First-principles data

* reaction Ir(MeCp)(chd)* → Ir(cyclo[C(CH2)CHCHCHCH])(chd)* + H* on Ir(211) precovered with 7.7 CO per nm², 1.82 nm² cell, chd: 1,3-cyclohexadiene: rev-vdW-DF2 stretched C-H bond length in the TS geometry (bond breaking) 1.42 Å, transition-state imaginary-mode wavenumber with immobile slab atoms, sign dropped 727 cm^-1, q_Bader(ads) at the TS 0.08 e, zero-point energy contribution to the forward activation barrier -0.12 eV
* the reaction Co(Me-amd)2* → Co(CH3NC(CH2)NCH3)(Me-amd)* + H* on Si-terminated CoSi2(111) precovered with 2.7 N(CH3)2 per nm², 1.49 nm² cell, Me-amd: N,N'-dimethylacetamidinate: rev-vdW-DF2 stretched C-H bond length in the TS geometry (bond breaking) 1.39 Å, transition-state imaginary-mode wavenumber with immobile slab atoms, sign dropped 970 cm^-1, q_Bader(ads) at the TS -2.02 e, zero-point energy contribution to the forward activation barrier -0.20 eV
* loss of one H atom from adsorbed Ni(C2H5)Cl to the surface, forming Ni(C2H4)Cl* and H*, on Al-terminated NiAl(100): rev-vdW-DF2 (remark: the barrier may be too low, as DFT didn't follow the whole path) stretched C-H bond length in the TS geometry (bond breaking) 1.62 Å, transition-state imaginary-mode wavenumber with immobile slab atoms, sign dropped 816 cm^-1, q_Bader(ads) at the TS -2.21 e, zero-point energy contribution to the forward activation barrier -0.09 eV
* the reaction Ru(CH2CHCH2)2(cod)* → Ru(cyclo[CCH2CH2CHCHCH2CH2CH])(CH2CHCH2)2* + H* on Ru(0001) precovered with 7.5 CO per nm², 1.59 nm² cell, cod: 1,5-cyclooctadiene: rev-vdW-DF2 (remark: the barrier may be too high, as the path starts above the reactants' lowest state) stretched C-H bond length in the TS geometry (bond breaking) 1.69 Å, transition-state imaginary-mode wavenumber with immobile slab atoms, sign dropped 995 cm^-1, q_Bader(ads) at the TS 0.14 e, zero-point energy contribution to the forward activation barrier -0.23 eV